{"formula": "the reaction RuO4* → RuO3* + O* on Ru(0001) precovered with 9.8 O per nm²", "case": "1.02 nm² cell", "xc": "rev-vdW-DF2", "remark": "this method missed its lab check on clean surfaces' barriers; the saddle has no imaginary mode on a rigid slab; the layer rearranges into a higher form than its reference, and a lower one may exist", "activation barrier from the adsorbed reactant [eV]": 0.13, "reverse activation barrier from the separately adsorbed products [eV]": 1.15, "energy of the transition state relative to the gas-phase reactant [eV]": -2.17}
{"formula": "decomposition of adsorbed CCHCHCCHC to adsorbed CCHCHC and adsorbed CHC on Rh(111) with 6.0 preadsorbed O atoms per nm²", "case": "1.01 nm² surface supercell", "xc": "rev-vdW-DF2", "remark": "this method missed its lab check on clean surfaces' barriers", "activation barrier from the adsorbed reactant [eV]": 1.80, "reverse activation barrier from the separately adsorbed products [eV]": 1.00, "energy of the transition state less that on the clean surface, both relative to the gas [eV]": 1.50}
{"formula": "the reaction CCHCO* → CHC* + CO* on Mo(110)", "xc": "optB88-vdW//rev-vdW-DF2", "remark": "the same calculation in rev-vdW-DF2 missed its lab check", "activation barrier from the adsorbed reactant [eV]": 0.77}
{"formula": "C6* (chain) → CCCCC* + C* on Si-terminated Mo3Si(110)", "case": "chain-C6: a chain of bare carbon atoms", "xc": "rev-vdW-DF2", "remark": "this method missed its lab check", "activation barrier from the adsorbed reactant [eV]": 1.03}